DFT results

Q: What does DFT-PBEsol give for trigonal HfSiC2 (space group P3m1, #156)?
A: The average electron effective mass is 0.75 m₀.

Q: What does SCAN give for tetragonal NaAlTe2 (space group I4/mcm, #140) (uniaxial strain ∥ [100]: +4.5%, transverse dimensions constant)?
A: The average electron effective mass is 0.32 m₀.

Task: estimate the GFN1-xTB (tight binding) result for a sheet of Mo3S5Te.
Answer: average electron effective mass 0.59 m₀

Task: estimate the PBE+D3(BJ) result for WMoS3Te (space group P3m1).
Answer: average electron effective mass 0.57 m₀

Q: What does DFT-PBE give for GaAlP2 (space group P3m1) (+0.5% uniaxial strain along [0001])?
A: The average electron effective mass is 0.30 m₀.

Task: estimate the r²SCAN+rVV10 result for LiCH3O3 (space group Pna21) (-1.5% biaxial strain in the (001) plane).
Answer: average electron effective mass 2.60 m₀

Task: estimate the AM05 result for orthorhombic Ba2YTaF12 (space group C222, #21) (uniaxially strained by +1% along [010]) (remark: doubtful).
Answer: average electron effective mass 7.31 m₀

Task: estimate the DFT-PBE result for tetragonal CaWO4 (calcium tungstate) (space group I4_1/a, #88) ((001) biaxial strain, ε = -1%).
Answer: average electron effective mass 3.16 m₀

Q: What does DFT-PBE give for a two-dimensional crystal of Sb2OTe2 (biaxial in-plane strain ε = -1.5%)?
A: The average electron effective mass is 0.77 m₀.

Q: What does PBE+D3(BJ) give for rhombohedral ScSbSe2Te (space group R3m, #160)?
A: The average electron effective mass is 1.38 m₀.

Q: What does vdW-DF-cx give for orthorhombic TiGeO4 (space group Pnc2, #30)?
A: The average electron effective mass is 1.41 m₀.

Task: estimate the rev-vdW-DF2 result for trigonal Zn2GeO3 (space group P3m1, #156).
Answer: average electron effective mass 0.28 m₀

Task: estimate the DFT (LDA) result for orthorhombic PbMg4Se5 (space group Imm2, #44) (remark: doubtful).
Answer: average electron effective mass 0.65 m₀

Task: estimate the DFT-PBE result for Cs2Pt3S2Se2 (space group Fmm2) (-2% biaxial strain in the (001) plane) (remark: doubtful).
Answer: average electron effective mass 1.01 m₀

Q: What does rSCAN give for monoclinic YScAlInN4 (space group Cm, #8) (uniaxial strain ∥ [001]: +2.4%, transverse dimensions constant)?
A: The average electron effective mass is 0.46 m₀.

Q: What does WC give for cubic SrSnO3 (space group Pm-3m)?
A: The average electron effective mass is 0.16 m₀.